compound; space group; system; functional; remark; result
GeSi3; Pm, monoclinic; neutral V_Si center (site 11 of 12), 32-atom cell, Ge-rich; r2SCAN; doubtful: it includes the strain energy of another functional's geometry; defect formation energy 3.68 eV
PtSn3SSe7; P1, triclinic; -; rev-vdW-DF2; -; "lattice constant a 3.818 Å; lattice constant b 6.606 Å; lattice constant c 12.23 Å"